DFT results

orthorhombic CuSn4 (space group Ccce, orthorhombic) was studied in PBE+D3(BJ) (remark: without LO-TO splitting), where its top zone-centre optical mode equals 153 1/cm.
Within PBE+D3(BJ), ZrSnSe4 (space group C2/m) (remark: without LO-TO splitting) is found to have a top zone-centre optical mode of 244 1/cm.
trigonal InGa2As2Sb (space group P3m1, trigonal) was studied in PET-MAD-S 1.6+D3(BJ) (machine-learned potential) (remark: without LO-TO splitting), where its top zone-centre optical mode equals 255 1/cm.
A 2D slab of beta-indium monoselenide (layer count 1) was studied in PET-OMat-S+D3(BJ) (machine-learned potential) (remark: without LO-TO splitting), where its top zone-centre optical mode equals 223 1/cm.
hexagonal Ta2WN3 (space group P-62m, hexagonal) was studied in PBEsol (remark: without LO-TO splitting), where its top zone-centre optical mode equals 679 1/cm.
Within PBE, monoclinic YSc2AlN4 (space group C2/m, monoclinic) (remark: without LO-TO splitting) is found to have a top zone-centre optical mode of 645 1/cm.
monoclinic Pt2GeCO2 (space group Pc, monoclinic) was studied in PBEsol (remark: without LO-TO splitting), where its top zone-centre optical mode equals 1121 1/cm.
tetragonal Hf4ZnSi (space group I422, tetragonal) was studied in PET-OMAD-S (machine-learned potential) (remark: without LO-TO splitting), where its top zone-centre optical mode equals 309 1/cm.
Within PBEsol, rhombohedral InAlO3 (space group R3c, rhombohedral) (remark: without LO-TO splitting) is found to have a top zone-centre optical mode of 676 1/cm.
Within PBE, rhombohedral Ga5As4Sb (space group R3m, rhombohedral) (remark: without LO-TO splitting) is found to have a top zone-centre optical mode of 257 1/cm.
trigonal In2GaAsSb2 (space group P3m1, trigonal) was studied in PET-MAD-S 1.6 (machine-learned potential) (remark: without LO-TO splitting), where its top zone-centre optical mode equals 242 1/cm.
Within MACE-MPA-0 (machine-learned potential), cubic MnFePdSi (space group F-43m, cubic) (remark: without LO-TO splitting) is found to have a top zone-centre optical mode of 257 1/cm.
monoclinic CoAg2Cu (space group C2/m, monoclinic) was studied in SevenNet-0 (machine-learned potential) (remark: without LO-TO splitting), where its top zone-centre optical mode equals 209 1/cm.
Within PET-MAD-S 1.6 (machine-learned potential), rhombohedral InBP2 (space group R3m, rhombohedral) (remark: without LO-TO splitting) is found to have a top zone-centre optical mode of 718 1/cm.
orthorhombic WMoSi4 (space group Cmmm, orthorhombic) was studied in SevenNet-l3i5 (machine-learned potential) (remark: without LO-TO splitting), where its top zone-centre optical mode equals 477 1/cm.
monoclinic Hf4CN3 (space group C2/m, monoclinic) was studied in PBE (remark: without LO-TO splitting), where its top zone-centre optical mode equals 619 1/cm.
Within PET-OMat-S (machine-learned potential), monoclinic Pb3CdTe4 (space group C2/m, monoclinic) (remark: without LO-TO splitting) is found to have a top zone-centre optical mode of 106 1/cm.
Within PBEsol, Rb4HCl3 (space group P4/mmm) (remark: without LO-TO splitting) is found to have a top zone-centre optical mode of 534 1/cm.
HfTiGe2Si2 (space group C2) was studied in MACE-MPA-0 (machine-learned potential) (remark: without LO-TO splitting), where its top zone-centre optical mode equals 304 1/cm.
monoclinic ZrSnS4 (space group P2/m, monoclinic) was studied in PBE+D3(BJ) (remark: without LO-TO splitting), where its top zone-centre optical mode equals 329 1/cm.
orthorhombic NbVO5 (space group Pmn2_1, orthorhombic) was studied in PBE (remark: without LO-TO splitting), where its top zone-centre optical mode equals 974 1/cm.
Within MACE-MPA-0 (machine-learned potential), monoclinic In2AlPAs2 (space group Cm, monoclinic) (remark: without LO-TO splitting) is found to have a top zone-centre optical mode of 402 1/cm.
CdHgSSe (space group P3m1) was studied in PBE (remark: without LO-TO splitting), where its top zone-centre optical mode equals 240 1/cm.
Within PET-OMat-S (machine-learned potential), tetragonal RuCuAl4 (space group I422, tetragonal) (remark: without LO-TO splitting) is found to have a top zone-centre optical mode of 363 1/cm.